First-principles data

3C-carborundum, aluminum atom occupying a silicon lattice site, q = -1, n$_{def}$ = 1 × 10²⁰ cm⁻³, no scattering by free carriers by PBEsol (partly with r2SCAN force constants) + T-matrix and Boltzmann transport (remark: the same calculation in r2SCAN missed its lab check on dopants that give free carriers; the defect's scattering is probably a little low) → mean phonon-defect scattering rate from the force-constant change alone (2 THz) 0.014 ns⁻¹, mean phonon-defect scattering rate from the force-constant change alone (3 THz) 0.071 ns⁻¹, mean phonon-defect scattering rate from the force-constant change alone (4 THz) 0.26 ns⁻¹, mean phonon-defect scattering rate from the force-constant change alone (6 THz) 2.9 ns⁻¹, mean phonon-defect scattering rate from the force-constant change alone (8 THz) 22 ns⁻¹, mean phonon-defect scattering rate from the force-constant change alone (12 THz) 19 ns⁻¹
zinc-blende indium monophosphide, antimony atom occupying an indium lattice site, neutral charge state, defect density 1×10²⁰ cm⁻³ by PBEsol (partly with r2SCAN force constants) + T-matrix and Boltzmann transport (remark: the same calculation in r2SCAN missed its lab check; from a small supercell, whose images affect the defect strongly; the force constants are rough) → mean phonon-defect scattering rate from the force-constant change alone (0.5 THz) 1.0 ns⁻¹, mean phonon-defect scattering rate from the force-constant change alone (1 THz) 57 ns⁻¹, mean phonon-defect scattering rate from the force-constant change alone (1.5 THz) 120 ns⁻¹, mean phonon-defect scattering rate from the force-constant change alone (2 THz) 41 ns⁻¹, mean phonon-defect scattering rate from the force-constant change alone (3 THz) 3.8 ns⁻¹
ZnInGaO4 [R3m], P on O's site, ordered model, (3 Ga + 1 Zn)-coordinated O site, charge +1, P relaxed off the site, no free-carrier scattering, 1e20 defects/cm³ by PBEsol (partly with r2SCAN force constants) + T-matrix and Boltzmann transport (remark: the same calculation in r2SCAN missed its lab check on dopants that give free carriers; the defect's scattering is probably a little low; the real, disordered material conducts heat much less well) → mean phonon-defect scattering rate from the force-constant change alone (0.5 THz) 0.050 ns⁻¹, mean phonon-defect scattering rate from the force-constant change alone (1 THz) 0.97 ns⁻¹, mean phonon-defect scattering rate from the force-constant change alone (1.5 THz) 7.3 ns⁻¹, mean phonon-defect scattering rate from the force-constant change alone (2 THz) 57 ns⁻¹, mean phonon-defect scattering rate from the force-constant change alone (3 THz) 64 ns⁻¹, mean phonon-defect scattering rate from the force-constant change alone (4 THz) 110 ns⁻¹
zinc-blende gallium monoarsenide [No. 216], interstitial boron, q = +1, n$_{def}$ = 1 × 10²⁰ cm⁻³, no scattering by free carriers by r2SCAN + T-matrix and Boltzmann transport (remark: this method missed its lab check on dopants that give free carriers; the defect's scattering is probably a little low) → mean phonon-defect scattering rate from the force-constant change alone (0.5 THz) 0.045 ns⁻¹, mean phonon-defect scattering rate from the force-constant change alone (1 THz) 1.3 ns⁻¹, mean phonon-defect scattering rate from the force-constant change alone (1.5 THz) 35 ns⁻¹, mean phonon-defect scattering rate from the force-constant change alone (2 THz) 78 ns⁻¹, mean phonon-defect scattering rate from the force-constant change alone (3 THz) 62 ns⁻¹, mean phonon-defect scattering rate from the force-constant change alone (4 THz) 77 ns⁻¹
zinc-blende boron monophosphide, interstitial copper, q = +1, n$_{def}$ = 1 × 10²⁰ cm⁻³, no scattering by free carriers by PBEsol (partly with r2SCAN force constants) + T-matrix and Boltzmann transport (remark: the same calculation in r2SCAN missed its lab check on dopants that give free carriers) → mean phonon-defect scattering rate from the force-constant change alone (1.5 THz) 0.035 ns⁻¹, mean phonon-defect scattering rate from the force-constant change alone (2 THz) 0.12 ns⁻¹, mean phonon-defect scattering rate from the force-constant change alone (3 THz) 0.65 ns⁻¹, mean phonon-defect scattering rate from the force-constant change alone (4 THz) 2.5 ns⁻¹, mean phonon-defect scattering rate from the force-constant change alone (6 THz) 25 ns⁻¹, mean phonon-defect scattering rate from the force-constant change alone (8 THz) 45 ns⁻¹
monoclinic ZrO2 [P21/c], N on O's site, threefold O site, charge -1, no free-carrier scattering, 1e20 defects/cm³ by HSE06 (partly with r2SCAN force constants) + T-matrix and Boltzmann transport (remark: the same calculation in r2SCAN missed its lab check on dopants that give free carriers; the defect's scattering is probably a little low; the host's anharmonic force constants fit less well than usual) → mean phonon-defect scattering rate from the force-constant change alone (1.5 THz) 0.17 ns⁻¹, mean phonon-defect scattering rate from the force-constant change alone (2 THz) 0.55 ns⁻¹, mean phonon-defect scattering rate from the force-constant change alone (3 THz) 4.4 ns⁻¹, mean phonon-defect scattering rate from the force-constant change alone (4 THz) 23 ns⁻¹, mean phonon-defect scattering rate from the force-constant change alone (6 THz) 19 ns⁻¹, mean phonon-defect scattering rate from the force-constant change alone (8 THz) 21 ns⁻¹
zinc-blende aluminium arsenide, titanium atom occupying an aluminum lattice site, q = +1, n$_{def}$ = 1 × 10²⁰ cm⁻³, no scattering by free carriers by r2SCAN + T-matrix and Boltzmann transport (remark: this method missed its lab check on dopants that give free carriers; the defect's scattering is probably a little low) → mean phonon-defect scattering rate from the force-constant change alone (0.5 THz) 0.025 ns⁻¹, mean phonon-defect scattering rate from the force-constant change alone (1 THz) 0.45 ns⁻¹, mean phonon-defect scattering rate from the force-constant change alone (1.5 THz) 2.7 ns⁻¹, mean phonon-defect scattering rate from the force-constant change alone (2 THz) 10 ns⁻¹, mean phonon-defect scattering rate from the force-constant change alone (3 THz) 45 ns⁻¹, mean phonon-defect scattering rate from the force-constant change alone (4 THz) 44 ns⁻¹
wurtzite aluminium nitride, interstitial tungsten, neutral charge state, defect density 1×10²⁰ cm⁻³ by r2SCAN + T-matrix and Boltzmann transport (remark: this method missed its lab check) → mean phonon-defect scattering rate from the force-constant change alone (2 THz) 0.21 ns⁻¹, mean phonon-defect scattering rate from the force-constant change alone (3 THz) 1.2 ns⁻¹, mean phonon-defect scattering rate from the force-constant change alone (4 THz) 4.5 ns⁻¹, mean phonon-defect scattering rate from the force-constant change alone (6 THz) 110 ns⁻¹, mean phonon-defect scattering rate from the force-constant change alone (8 THz) 180 ns⁻¹, mean phonon-defect scattering rate from the force-constant change alone (12 THz) 270 ns⁻¹
baddeleyite-type hafnium(IV) oxide, sulfur atom occupying an oxygen lattice site, 1 × 10²⁰ cm⁻³ of neutral defects on threefold O sites, S in a relaxed off-centre position by r2SCAN + T-matrix and Boltzmann transport (remark: this method missed its lab check; the host's anharmonic force constants fit less well than usual) → mean phonon-defect scattering rate from the force-constant change alone (1.5 THz) 2.2 ns⁻¹, mean phonon-defect scattering rate from the force-constant change alone (2 THz) 9.2 ns⁻¹, mean phonon-defect scattering rate from the force-constant change alone (3 THz) 50 ns⁻¹, mean phonon-defect scattering rate from the force-constant change alone (4 THz) 63 ns⁻¹, mean phonon-defect scattering rate from the force-constant change alone (6 THz) 110 ns⁻¹, mean phonon-defect scattering rate from the force-constant change alone (8 THz) 120 ns⁻¹
cubic boron monoarsenide, fluorine atom occupying an arsenic lattice site, charge state -1, 1 unpaired electron, off-center F, free-carrier scattering neglected, defect concentration 1×10²⁰ cm⁻³ by r2SCAN + T-matrix and Boltzmann transport (remark: this method missed its lab check on dopants that give free carriers; leaves out scattering by the defect's spin or reorientation) → mean phonon-defect scattering rate from the force-constant change alone (1.5 THz) 1.3 ns⁻¹, mean phonon-defect scattering rate from the force-constant change alone (2 THz) 23 ns⁻¹, mean phonon-defect scattering rate from the force-constant change alone (3 THz) 36 ns⁻¹, mean phonon-defect scattering rate from the force-constant change alone (4 THz) 110 ns⁻¹, mean phonon-defect scattering rate from the force-constant change alone (6 THz) 80 ns⁻¹, mean phonon-defect scattering rate from the force-constant change alone (8 THz) 78 ns⁻¹
wurtzite GaN [P63mc], Cr on Ga's site, charge +1, 2 unpaired electrons, no free-carrier scattering, 1e20 defects/cm³ by PBEsol (partly with r2SCAN force constants) + T-matrix and Boltzmann transport (remark: the same calculation in r2SCAN missed its lab check on dopants that give free carriers; the defect's scattering is probably a little low; leaves out scattering by the defect's spin or reorientation; the change in the bonds probably reaches beyond the atoms calculated; from a small supercell, whose images affect the defect strongly) → mean phonon-defect scattering rate from the force-constant change alone (1 THz) 0.010 ns⁻¹, mean phonon-defect scattering rate from the force-constant change alone (1.5 THz) 0.055 ns⁻¹, mean phonon-defect scattering rate from the force-constant change alone (2 THz) 0.19 ns⁻¹, mean phonon-defect scattering rate from the force-constant change alone (3 THz) 1.1 ns⁻¹, mean phonon-defect scattering rate from the force-constant change alone (4 THz) 5.8 ns⁻¹, mean phonon-defect scattering rate from the force-constant change alone (6 THz) 17 ns⁻¹
boron nitride [No. 216], phosphorus atom occupying a boron lattice site, q = +1, S = 1/2, n$_{def}$ = 1 × 10²⁰ cm⁻³, no scattering by free electrons or holes by r2SCAN + T-matrix and Boltzmann transport (remark: this method missed its lab check on dopants that give free carriers; the defect's scattering is probably a little low; leaves out scattering by the defect's spin or reorientation) → mean phonon-defect scattering rate from the force-constant change alone (3 THz) 0.046 ns⁻¹, mean phonon-defect scattering rate from the force-constant change alone (4 THz) 0.15 ns⁻¹, mean phonon-defect scattering rate from the force-constant change alone (6 THz) 0.84 ns⁻¹, mean phonon-defect scattering rate from the force-constant change alone (8 THz) 3.1 ns⁻¹, mean phonon-defect scattering rate from the force-constant change alone (12 THz) 27 ns⁻¹, mean phonon-defect scattering rate from the force-constant change alone (16 THz) 77 ns⁻¹
alpha-Al2O3 [R-3c], F on O's site, charge +1, no free-carrier scattering, 1e20 defects/cm³ by r2SCAN + T-matrix and Boltzmann transport (remark: this method missed its lab check on dopants that give free carriers; the defect's scattering is probably a little low) → mean phonon-defect scattering rate from the force-constant change alone (2 THz) 0.15 ns⁻¹, mean phonon-defect scattering rate from the force-constant change alone (3 THz) 0.81 ns⁻¹, mean phonon-defect scattering rate from the force-constant change alone (4 THz) 2.8 ns⁻¹, mean phonon-defect scattering rate from the force-constant change alone (6 THz) 19 ns⁻¹, mean phonon-defect scattering rate from the force-constant change alone (8 THz) 41 ns⁻¹, mean phonon-defect scattering rate from the force-constant change alone (12 THz) 78 ns⁻¹
cubic diindium trioxide, strontium atom occupying an indium lattice site, S$_6$ site of the In sublattice, net charge -1, 1x10^20 defects per cm^3, ignoring scattering by free electrons and holes by r2SCAN + T-matrix and Boltzmann transport (remark: this method missed its lab check on dopants that give free carriers; the defect's scattering is probably a little low) → mean phonon-defect scattering rate from the force-constant change alone (0.5 THz) 0.011 ns⁻¹, mean phonon-defect scattering rate from the force-constant change alone (1 THz) 0.20 ns⁻¹, mean phonon-defect scattering rate from the force-constant change alone (1.5 THz) 13 ns⁻¹, mean phonon-defect scattering rate from the force-constant change alone (2 THz) 28 ns⁻¹, mean phonon-defect scattering rate from the force-constant change alone (3 THz) 39 ns⁻¹, mean phonon-defect scattering rate from the force-constant change alone (4 THz) 32 ns⁻¹
carbon [No. 227], substitutional oxygen, q = -1, S = 1/2, n$_{def}$ = 1 × 10²⁰ cm⁻³, no scattering by free electrons or holes by r2SCAN + T-matrix and Boltzmann transport (remark: this method missed its lab check on dopants that give free carriers; leaves out scattering by the defect's spin or reorientation; rough, as its spin state depends on the k-points) → mean phonon-defect scattering rate from the force-constant change alone (4 THz) 0.42 ns⁻¹, mean phonon-defect scattering rate from the force-constant change alone (6 THz) 2.6 ns⁻¹, mean phonon-defect scattering rate from the force-constant change alone (8 THz) 12 ns⁻¹, mean phonon-defect scattering rate from the force-constant change alone (12 THz) 170 ns⁻¹, mean phonon-defect scattering rate from the force-constant change alone (16 THz) 140 ns⁻¹, mean phonon-defect scattering rate from the force-constant change alone (24 THz) 100 ns⁻¹
monoclinic gallium sesquioxide, hydrogen atom occupying an oxygen lattice site, O site (CN = 3, 2 tetrahedral Ga neighbors), Q = +1, w/o free-carrier scattering, defect conc. 1E20/cm3 by HSE06 (partly with r2SCAN force constants) + T-matrix and Boltzmann transport (remark: the same calculation in r2SCAN missed its lab check on dopants that give free carriers; the defect's scattering is probably a little low) → mean phonon-defect scattering rate from the force-constant change alone (1.5 THz) 0.92 ns⁻¹, mean phonon-defect scattering rate from the force-constant change alone (2 THz) 3.3 ns⁻¹, mean phonon-defect scattering rate from the force-constant change alone (3 THz) 41 ns⁻¹, mean phonon-defect scattering rate from the force-constant change alone (4 THz) 50 ns⁻¹, mean phonon-defect scattering rate from the force-constant change alone (6 THz) 54 ns⁻¹
diamond-cubic germanium [No. 227], interstitial magnesium, q = +2, n$_{def}$ = 1 × 10²⁰ cm⁻³, no scattering by free carriers by PBEsol (partly with r2SCAN force constants) + T-matrix and Boltzmann transport (remark: the same calculation in r2SCAN missed its lab check on dopants that give free carriers; the host's gap nearly or wholly closes in this functional) → mean phonon-defect scattering rate from the force-constant change alone (0.5 THz) 0.0032 ns⁻¹, mean phonon-defect scattering rate from the force-constant change alone (1 THz) 0.079 ns⁻¹, mean phonon-defect scattering rate from the force-constant change alone (1.5 THz) 1.3 ns⁻¹, mean phonon-defect scattering rate from the force-constant change alone (2 THz) 18 ns⁻¹, mean phonon-defect scattering rate from the force-constant change alone (3 THz) 47 ns⁻¹, mean phonon-defect scattering rate from the force-constant change alone (4 THz) 59 ns⁻¹
3C-gallium monophosphide, carbon atom occupying a gallium lattice site, q = +1, n$_{def}$ = 1 × 10²⁰ cm⁻³, no scattering by free carriers by HSE06 (partly with r2SCAN force constants) + T-matrix and Boltzmann transport (remark: the same calculation in r2SCAN missed its lab check on dopants that give free carriers; the defect's scattering is probably a little low) → mean phonon-defect scattering rate from the force-constant change alone (0.5 THz) 0.0035 ns⁻¹, mean phonon-defect scattering rate from the force-constant change alone (1 THz) 0.061 ns⁻¹, mean phonon-defect scattering rate from the force-constant change alone (1.5 THz) 0.44 ns⁻¹, mean phonon-defect scattering rate from the force-constant change alone (2 THz) 2.7 ns⁻¹, mean phonon-defect scattering rate from the force-constant change alone (3 THz) 30 ns⁻¹
diamond cubic elemental silicon [No. 227], substitutional bromine, q = +1, n$_{def}$ = 1 × 10²⁰ cm⁻³, no scattering by free carriers by HSE06 (partly with r2SCAN force constants) + T-matrix and Boltzmann transport (remark: the same calculation in r2SCAN missed its lab check on dopants that give free carriers; rough, as its electronic state depends on the k-points) → mean phonon-defect scattering rate from the force-constant change alone (1 THz) 0.46 ns⁻¹, mean phonon-defect scattering rate from the force-constant change alone (1.5 THz) 2.5 ns⁻¹, mean phonon-defect scattering rate from the force-constant change alone (2 THz) 9.1 ns⁻¹, mean phonon-defect scattering rate from the force-constant change alone (3 THz) 130 ns⁻¹, mean phonon-defect scattering rate from the force-constant change alone (4 THz) 190 ns⁻¹, mean phonon-defect scattering rate from the force-constant change alone (6 THz) 110 ns⁻¹
wurtzite BeO [P63mc], Si on Be's site, charge +2, no free-carrier scattering, 1e20 defects/cm³ by PBEsol (partly with r2SCAN force constants) + T-matrix and Boltzmann transport (remark: the same calculation in r2SCAN missed its lab check on dopants that give free carriers; the defect's scattering is probably a little low; the force constants are rough) → mean phonon-defect scattering rate from the force-constant change alone (3 THz) 0.14 ns⁻¹, mean phonon-defect scattering rate from the force-constant change alone (4 THz) 0.49 ns⁻¹, mean phonon-defect scattering rate from the force-constant change alone (6 THz) 2.7 ns⁻¹, mean phonon-defect scattering rate from the force-constant change alone (8 THz) 9.3 ns⁻¹, mean phonon-defect scattering rate from the force-constant change alone (12 THz) 50 ns⁻¹, mean phonon-defect scattering rate from the force-constant change alone (16 THz) 170 ns⁻¹
MgO [Fm-3m], Be on Mg's site, neutral, Be relaxed off the site, 1e20 defects/cm³ by r2SCAN + T-matrix and Boltzmann transport (remark: this method missed its lab check) → mean phonon-defect scattering rate from the force-constant change alone (2 THz) 0.48 ns⁻¹, mean phonon-defect scattering rate from the force-constant change alone (3 THz) 3.0 ns⁻¹, mean phonon-defect scattering rate from the force-constant change alone (4 THz) 17 ns⁻¹, mean phonon-defect scattering rate from the force-constant change alone (6 THz) 160 ns⁻¹, mean phonon-defect scattering rate from the force-constant change alone (8 THz) 86 ns⁻¹, mean phonon-defect scattering rate from the force-constant change alone (12 THz) 120 ns⁻¹
wurtzite zinc monoxide, scandium atom occupying a zinc lattice site, q = +1, n$_{def}$ = 1 × 10²⁰ cm⁻³, no scattering by free carriers by r2SCAN + T-matrix and Boltzmann transport (remark: this method missed its lab check on dopants that give free carriers; the defect's scattering is probably a little low) → mean phonon-defect scattering rate from the force-constant change alone (1.5 THz) 2.3 ns⁻¹, mean phonon-defect scattering rate from the force-constant change alone (2 THz) 8.3 ns⁻¹, mean phonon-defect scattering rate from the force-constant change alone (3 THz) 17 ns⁻¹, mean phonon-defect scattering rate from the force-constant change alone (4 THz) 10 ns⁻¹